First-principles data

Measurements on As2 Cd1 Sn1 (chalcopyrite, I-42d) find a band gap of 0.26 eV. When As2 Cd1 Sn1 (Amm2) is calculated with HSE06, the theoretical E_gap is 0.00 eV.

We ran HISS+SOC on Mo2 Se4 Te2 Zr1 (Cm) ((010) in-plane biaxial strain of +3%, no out-of-plane cell relaxation) and found that its theoretical E_gap is 0.00 eV.

We ran B3PW91 on GdSBr (P4/nmm) and found that its theoretical E_gap is 1.89 eV.

When AlNbO4 (P21212) (-0.5% biaxial strain in the (100) plane) is calculated with evGW0@r2SCAN, the theoretical E_gap is 4.15 eV.

We ran rMS-RPBEl on EuC2 (C2/c) and found that its theoretical E_gap is 0.00 eV.

When Pd6AuCu (P4/mmm) (+2.4% uniaxial strain along [001]) is calculated with HSE06, the theoretical E_gap is 0.00 eV.

When Cs2SiF6 (Fm-3m) (-2% biaxial strain in the (111) plane) is calculated with GLLB-SC, the theoretical E_gap is 13.38 eV.

When Bi1 Cd4 Na4 P2 Sb1 (Pm) is calculated with BEEF-vdW, the theoretical E_gap is 0.00 eV.

We ran HSE06 on Cd4 Hg1 S3 Se2 (Imm2) (at the lattice parameters of HgZn4S3Se2) and found that its theoretical E_gap is 1.85 eV.

We ran HSE06 on B1 Pd3 Sc1 (Pm-3m) and found that its theoretical E_gap is 0.00 eV.

When SrCu (P63/mmc) is calculated with HSEsol, the theoretical E_gap is 0.00 eV.

When C20H14N2S6 (P21/c) (at 1.5 GPa) is calculated with HSE06+D3(BJ), the theoretical E_gap is 1.47 eV.

When Cu2 Nb1 Ni2 Rh1 (Imm2) is calculated with HISS, the theoretical E_gap is 0.00 eV.

When Al6 As7 B1 (R3m) is calculated with HSE06, the theoretical E_gap is 1.14 eV.

We ran r2SCAN+D3(BJ) on Lu2SeO5 (Aem2) and found that its theoretical E_gap is 3.33 eV.

When Nb1 Pd2 (Immm) is calculated with HSE12s, the theoretical E_gap is 0.00 eV.